DFT results

crystal; space group; case; theory; remark; result
barium aluminum germanide (Ba3Al2Ge4); C2/m; Ge_i migration, path: the easiest; r2SCAN on a learned potential's paths; -; barrier height for migration 0.50 eV
GaSb; -; Be migration by the interstitial mechanism, zinc-blende, charge +2; CCSD(T) embedded in RPA+; "r2SCAN's barrier changed by +0.40 eV from the smaller supercell to the larger, so it may not be converged in the cell's size; The region's orbitals weren't clearly set apart from the rest in both structures, so the two regions may not be alike"; ΔEm for three-dimensional migration 0.33 eV
tetragonal SrTiO3; I4/mcm; S_i migration, charge state 0; r²SCAN; -; ΔEm for 3D migration 0.80 eV
magnesium oxide (MgO); -; v_O-mediated N_O diffusion, charge state -1; r²SCAN; -; "ΔEm for 3D migration 5.23 eV; energy at the top of the highest solute-atom jump 5.23 eV"
β-Ga2O3; -; Cu_i migration, charge state +1; RPA+ on r2SCAN's orbitals; this method missed its lab check; migration barrier along [0 1 0] 0.17 eV
zinc oxide (ZnO); -; v_Zn-mediated Li_Zn diffusion, charge state -3; r²SCAN; "The guest and the vacancy have formal charges of one sign, so they may repel, and be kept together only by the definition; this method missed its lab check"; ΔEm for migration in the (0 0 1) plane 1.05 eV
anatase TiO2; -; Mn_i migration, charge state +3, unpaired electrons: 4; RPA+ on HSE06's orbitals; this method missed its lab check; ΔEm for three-dimensional migration 1.02 eV
gallium arsenide (GaAs); -; v_Ga-mediated Hf_Ga diffusion, charge state -2; HSE06; -; "ΔEm for 3D migration 2.00 eV; energy at the top of the highest solute-atom jump 0.48 eV"
α-quartz SiO2; P3_221; Ga_i migration, charge state +1; HSE06; -; migration barrier along [0 0 1] 0.12 eV
InP; -; Si migration by the interstitial mechanism, zinc-blende, charge +2; r²SCAN; -; ΔEm for three-dimensional migration 1.26 eV
fluorite-type NiSi2; Fm-3m; F_i migration; r²SCAN; -; ΔEm for 3D migration 1.00 eV
SnO2; P42/mnm; Co migration by the interstitial mechanism, rutile, charge +3; HSE06; "At the highest saddle the closed shell isn't the lowest electronic state; If the spin changes on the way, to 2 unpaired electrons, the barrier in r2SCAN could be as low as 1.11 eV; If the spin changes on the way, to 2 unpaired electrons, the barrier in HSE06 could be as low as 0.92 eV; If the spin changes on the way, to 4 unpaired electrons, the barrier in r2SCAN in the smaller cell could be as low as 1.18 eV"; migration barrier along [0 0 1] 2.21 eV